Calculated properties

HSE06 run on trigonal BaSi2 [P-3m1], +1.6% uniaxial strain along [11-20], other dimensions held finished: calculated E_gap = 0.00 eV [lab value: unstrained BaSi2 (orthorhombic BaSi2 type, Pnma): band gap = 1.3 eV (300 K, indirect)]
HSE06 run on CoAuNa2O4 [No. 6], +1% isotropic strain within the (100) plane finished: calculated E_gap = 3.58 eV